Calculated properties

Task: estimate the HSE06 on r2SCAN geometries result for an O atom (bonded to 3 Ga; 2.58 Å from the defect) at an O vacancy (charge +2; the missing O was bonded to 3 Ga; nearest metals Ga at 2.2 Å, Ga at 2.5 Å, Ga at 2.5 Å, Ga at 3.0 Å and Ga at 3.6 Å) in amorphous Ga2O3 (remark: such values missed their lab check; a learned potential made the glass).
Answer: ¹⁷O quadrupole coupling C_Q (eQV_zz/h) 6.02 MHz

Q: What does HSE06 on r2SCAN geometries give for an O atom (bonded to 1 Ga and 2 Zn; 3.38 Å from the defect) at interstitial H (charge -1; as H on metal; nearest metals Zn at 1.7 Å, Zn at 1.7 Å, Ga at 2.9 Å, Zn at 3.1 Å and Ga at 3.4 Å) in In-Ga-Zn oxide (amorphous, 1:3:6 metal atomic ratio) (remark: such values missed their lab check; a learned potential made the glass; usually not the lowest form at this charge)?
A: The ¹⁷O quadrupole coupling C_Q (eQV_zz/h) is 5.04 MHz.

Task: estimate the r2SCAN with semicore states result for an O atom (bonded to 3 In and 1 Zn at 1.96 to 2.19 Å) in In-Ga-Zn oxide (amorphous, 2:1:2 metal atomic ratio) (defect-free, quenched sample 6) (remark: such values missed their lab check; a learned potential made the glass).
Answer: ¹⁷O quadrupole coupling C_Q (eQV_zz/h) 1.95 MHz

Task: estimate the HSE06 on r2SCAN geometries result for an O atom (bonded to 3 Ga; 3.35 Å from the defect) at an O vacancy holding two H (charge +2; as one H on metal and a hydroxyl; the missing O was bonded to 1 Ga and 3 Zn; nearest metals Zn at 1.7 Å, Zn at 2.0 Å, Zn at 2.9 Å, Ga at 3.0 Å and Zn at 3.1 Å) in amorphous gallium-zinc oxide (1:2 Ga:Zn) (remark: such values missed their lab check; a learned potential made the glass; includes a lasting rearrangement of the glass).
Answer: ¹⁷O quadrupole coupling C_Q (eQV_zz/h) 6.29 MHz

Q: What does LAK on r2SCAN geometries give for an O atom (bonded to 3 In and 1 Zn; 3.99 Å from the defect) at interstitial H (charge -1; as H on metal; nearest metals In at 1.9 Å, In at 2.1 Å, Zn at 2.7 Å, Zn at 2.9 Å and In at 3.1 Å) in In-Ga-Zn oxide (amorphous, 5:1:6 metal atomic ratio) (remark: such values missed their lab check; a learned potential made the glass; usually not the lowest form at this charge)?
A: The ¹⁷O quadrupole coupling C_Q (eQV_zz/h) is -2.96 MHz.

Task: estimate the HSE06 on r2SCAN geometries result for an O atom (of a hydroxyl; neighbours In at 2.10 Å (which has 6 O), In at 2.14 Å (5 O); H at 0.995 Å; 1.0 Å from the defect) at interstitial H (charge +1; as a hydroxyl; nearest metals Zn at 2.6 Å, In at 2.6 Å, Ga at 2.6 Å, In at 2.7 Å and Zn at 2.8 Å) in non-crystalline InGaZnO₄ (remark: such values missed their lab check; a learned potential made the glass; includes a lasting rearrangement of the glass).
Answer: ¹⁷O quadrupole coupling C_Q (eQV_zz/h) 6.45 MHz and ηQ 0.38

Task: estimate the LAK on r2SCAN geometries result for an O atom (bonded to 4 In; 3.01 Å from the defect) at an O vacancy holding two H (charge 0; as two H on metals; the missing O was bonded to 3 In; nearest metals In at 2.2 Å, In at 2.3 Å, In at 2.4 Å, In at 3.2 Å and In at 3.2 Å) in amorphous In2O3 (remark: such values missed their lab check; a learned potential made the glass).
Answer: ¹⁷O quadrupole coupling C_Q (eQV_zz/h) -2.23 MHz

Q: What does LAK on r2SCAN geometries give for an O atom (bonded to 2 In and 2 Zn; 2.88 Å from the defect) at an O vacancy holding two H (charge 0; as two H on metals; the missing O was bonded to 3 In and 1 Zn; nearest metals In at 2.1 Å, In at 2.1 Å, Zn at 2.3 Å, In at 2.5 Å and Zn at 2.9 Å) in In-Ga-Zn oxide (amorphous, 3:1:1 metal atomic ratio) (remark: such values missed their lab check; a learned potential made the glass)?
A: The ¹⁷O quadrupole coupling C_Q (eQV_zz/h) is 2.66 MHz.

Task: estimate the LAK on r2SCAN geometries result for an O atom (bonded to 1 In and 2 Ga; 3.64 Å from the defect) at an O vacancy (charge +2; the missing O was bonded to 4 In; nearest metals In at 2.1 Å, In at 2.2 Å, In at 2.2 Å, In at 2.2 Å and Ga at 3.4 Å) in amorphous In-Ga oxide (In:Ga = 1:1) (remark: such values missed their lab check; a learned potential made the glass).
Answer: ¹⁷O quadrupole coupling C_Q (eQV_zz/h) 3.49 MHz

Q: What does LAK on r2SCAN geometries give for an O atom (bonded to 3 In and 1 Ga; 3.20 Å from the defect) at interstitial H (charge +1; as a hydroxyl; nearest metals Ga at 2.4 Å, In at 2.6 Å, Ga at 2.8 Å, Ga at 2.9 Å and In at 3.0 Å) in amorphous indium-gallium oxide (2:1 In:Ga) (remark: such values missed their lab check; a learned potential made the glass)?
A: The ¹⁷O quadrupole coupling C_Q (eQV_zz/h) is 3.10 MHz.

Q: What does LAK on r2SCAN geometries give for an O atom (bonded to 1 In and 3 Zn at 1.97 to 2.24 Å) in amorphous indium-zinc oxide (1:3 In:Zn) (defect-free, quenched sample 6) (remark: such values missed their lab check; a learned potential made the glass)?
A: The ¹⁷O quadrupole coupling C_Q (eQV_zz/h) is -2.24 MHz.

Task: estimate the r2SCAN result for an O atom (bonded to 2 In and 2 Zn; 3.46 Å from the defect) at an O vacancy (charge 0; the missing O was bonded to 2 In and 2 Zn; nearest metals Zn at 1.6 Å, Zn at 1.7 Å, In at 2.0 Å, In at 2.3 Å and Ga at 3.3 Å) in In-Ga-Zn oxide (amorphous, 5:1:3 metal atomic ratio) (remark: such values missed their lab check; a learned potential made the glass; the structure isn't a minimum in HSE06).
Answer: ¹⁷O quadrupole coupling C_Q (eQV_zz/h) 2.54 MHz and ηQ 0.18

Task: estimate the LAK on r2SCAN geometries result for an O atom (bonded to 2 In and 2 Zn at 1.90 to 2.31 Å) in amorphous indium-zinc oxide (1:2 In:Zn) (defect-free, quenched sample 6) (remark: such values missed their lab check; a learned potential made the glass).
Answer: ¹⁷O quadrupole coupling C_Q (eQV_zz/h) -2.01 MHz

Task: estimate the LAK on r2SCAN geometries result for an O atom (bonded to 1 In and 3 Ga; 3.08 Å from the defect) at an O vacancy (charge 0; the missing O was bonded to 2 In and 1 Ga; nearest metals Ga at 1.5 Å, In at 1.8 Å, In at 2.3 Å, Ga at 3.4 Å and Ga at 3.4 Å) in amorphous indium-gallium oxide (1:2 In:Ga) (remark: such values missed their lab check; a learned potential made the glass).
Answer: ¹⁷O quadrupole coupling C_Q (eQV_zz/h) 2.98 MHz

Q: What does LAK on r2SCAN geometries give for an O atom (bonded to 2 In and 2 Zn at 1.99 to 2.20 Å) in amorphous indium-zinc oxide (1:1 In:Zn) (defect-free, quenched sample 5) (remark: such values missed their lab check; a learned potential made the glass)?
A: The ¹⁷O quadrupole coupling C_Q (eQV_zz/h) is -3.06 MHz.

Q: What does HSE06 on r2SCAN geometries give for an O atom (bonded to 2 Ga and 1 Zn; 2.48 Å from the defect) at an O vacancy with one H 4.2 Å away (charge -1; as H on metal; the missing O was bonded to 1 In and 2 Ga; the metals nearest to the vacant site are Zn at 1.7 Å, In at 1.8 Å, In at 2.3 Å, In at 2.4 Å and Ga at 3.5 Å) in In-Ga-Zn oxide (amorphous, 4:1:1 metal atomic ratio) (remark: such values missed their lab check; a learned potential made the glass; metals trap two of the electrons, and in HSE06 such forms are almost never as stable as charge +1)?
A: The ¹⁷O quadrupole coupling C_Q (eQV_zz/h) is 5.71 MHz.

Task: estimate the HSE06 on r2SCAN geometries result for an O atom (bonded to 2 Ga and 2 Zn; 3.28 Å from the defect) at interstitial H (charge -1; as H on metal; nearest metals Zn at 1.6 Å, Ga at 1.9 Å, Ga at 2.9 Å, Ga at 2.9 Å and Ga at 3.0 Å) in amorphous gallium-zinc oxide (2:1 Ga:Zn) (remark: such values missed their lab check; a learned potential made the glass; usually not the lowest form at this charge).
Answer: ¹⁷O quadrupole coupling C_Q (eQV_zz/h) 1.96 MHz

Q: What does LAK on r2SCAN geometries give for an O atom (bonded to 2 Ga and 2 Zn; 3.01 Å from the defect) at an O vacancy (charge 0; the missing O was bonded to 2 Ga and 1 Zn; nearest metals Ga at 1.5 Å, Ga at 1.6 Å, Zn at 1.9 Å, Ga at 3.5 Å and Zn at 3.5 Å) in In-Ga-Zn oxide (amorphous, 1:3:2 metal atomic ratio) (remark: such values missed their lab check; a learned potential made the glass; the sign means little, as η is near 1)?
A: The ¹⁷O quadrupole coupling C_Q (eQV_zz/h) is -2.30 MHz.

Task: estimate the LAK on r2SCAN geometries result for an O atom (bonded to 3 Ga; 2.36 Å from the defect) at an O vacancy (charge +2; the missing O was bonded to 1 In and 2 Ga; nearest metals In at 1.9 Å, Ga at 2.0 Å, Ga at 2.6 Å, Ga at 2.7 Å and In at 3.3 Å) in amorphous indium-gallium oxide (1:5 In:Ga) (remark: such values missed their lab check; a learned potential made the glass; includes a lasting rearrangement of the glass).
Answer: ¹⁷O quadrupole coupling C_Q (eQV_zz/h) 6.49 MHz

Task: estimate the r2SCAN result for an O atom (bonded to 2 In and 1 Zn; 3.17 Å from the defect) at an O vacancy (charge 0; the missing O was bonded to 1 In, 1 Ga and 2 Zn; nearest metals Ga at 1.5 Å, Zn at 1.7 Å, Zn at 2.1 Å, In at 2.4 Å and Zn at 3.4 Å) in In-Ga-Zn oxide (amorphous, 4:2:3 metal atomic ratio) (remark: such values missed their lab check; a learned potential made the glass).
Answer: ¹⁷O quadrupole coupling C_Q (eQV_zz/h) 4.36 MHz and ηQ 0.58

Task: estimate the r2SCAN result for an O atom (bonded to 3 Ga; 3.53 Å from the defect) at interstitial H (charge -1; as a hydroxyl; nearest metals Ga at 2.4 Å, Ga at 2.6 Å, Zn at 2.7 Å, Ga at 3.0 Å and Ga at 3.2 Å) in amorphous Ga-Zn oxide (Ga:Zn = 5:1) (remark: such values missed their lab check; a learned potential made the glass; metals trap two of the electrons; includes a lasting rearrangement of the glass).
Answer: ¹⁷O quadrupole coupling C_Q (eQV_zz/h) 7.09 MHz and ηQ 0.15

Task: estimate the LAK on r2SCAN geometries result for an O atom (bonded to 2 In and 1 Ga at 1.95 to 2.11 Å) in amorphous indium-gallium oxide (3:1 In:Ga) (defect-free, quenched sample 7) (remark: such values missed their lab check; a learned potential made the glass).
Answer: ¹⁷O quadrupole coupling C_Q (eQV_zz/h) 4.25 MHz

Task: estimate the LAK on r2SCAN geometries result for an O atom (bonded to 1 In and 2 Ga; 4.00 Å from the defect) at interstitial H (charge +1; as a hydroxyl; nearest metals Ga at 2.4 Å, Ga at 2.5 Å, Ga at 3.2 Å, Ga at 3.2 Å and In at 3.5 Å) in In-Ga-Zn oxide (amorphous, 2:3:1 metal atomic ratio) (remark: such values missed their lab check; a learned potential made the glass; includes a lasting rearrangement of the glass).
Answer: ¹⁷O quadrupole coupling C_Q (eQV_zz/h) 3.25 MHz

Q: What does LAK on r2SCAN geometries give for an O atom (bonded to 2 In and 2 Ga at 1.88 to 2.59 Å) in amorphous In-Ga-Zn oxide (In:Ga:Zn = 1:2:1) (defect-free, quenched sample 8) (remark: such values missed their lab check; a learned potential made the glass; the sign means little, as η is near 1)?
A: The ¹⁷O quadrupole coupling C_Q (eQV_zz/h) is -3.14 MHz.